Calculated properties

reaction NH₂* + O* → NH* + OH* on the Co(0001) surface / rev-vdW-DF2 (remark: this method missed its lab check) / transition-state energy relative to the separately adsorbed reactants: 0.82 eV
adsorbate reaction SiCl* + H* ⟶ HCl* + Si* on the (211) surface of rhodium / r2SCAN+rVV10//rev-vdW-DF2 (remark: the same calculation in rev-vdW-DF2 missed its lab check; the energy of spin polarization is rev-vdW-DF2's; may be too high, as its change with spin is borrowed; the path may rise further; only an estimate, as no saddle converged; the slab's lower magnetic state isn't used; a reactant or product has no intact minimum) / transition-state energy relative to the separately adsorbed reactants: 3.39 eV
the reaction CH3CCH* + O* → CH3CC* + OH* on Mo(321) / RPBE//rev-vdW-DF2 / transition-state energy relative to the separately adsorbed reactants: 1.57 eV
reaction of adsorbed MoF₂ with adsorbed H to give adsorbed MoF and HF on the Si-terminated hexagonal MoSi₂(101̄1) surface / rev-vdW-DF2 (remark: this method missed its lab check; the saddle is only one stage's, and another may be higher; DFT didn't follow the whole path) / transition-state energy relative to the separately adsorbed reactants: 1.29 eV
reaction Ru(Me-amd)* + O* → Ru* + CH3NC(CH3)(O)NCH3* on Ru(10-11), Me-amd: N,N'-dimethylacetamidinate / optB88-vdW//rev-vdW-DF2 (remark: the same calculation in rev-vdW-DF2 missed its lab check) / transition-state energy relative to the separately adsorbed reactants: 2.23 eV
surface reaction NbBr₅* + SiI₃* ⟶ NbBr₄* + SiBrI₃* on the Si-terminated NbSi₂(101̄2) slab / rev-vdW-DF2 (remark: this method missed its lab check; further bonds break past the saddle) / transition-state energy relative to the separately adsorbed reactants: 1.03 eV
reaction Ir(MeCp)(cod)* + O* → Ir(cyclo[CCH2CH2CHCHCH2CH2CH])(MeCp)* + OH* on Ir(211), cod: 1,5-cyclooctadiene / RPBE//rev-vdW-DF2 / transition-state energy relative to the separately adsorbed reactants: 2.26 eV
surface reaction Ta(CH₃)₃Cl₂* + Al(CH₃)₃* ⟶ Al(CH₃)₃Cl* + Ta(CH₃)₃Cl* on the Al-terminated Al₃Ta(110) slab / RPBE//rev-vdW-DF2 (remark: an adsorbed state has a lower form, perhaps behind a barrier; DFT didn't follow the whole path) / transition-state energy relative to the separately adsorbed reactants: 0.84 eV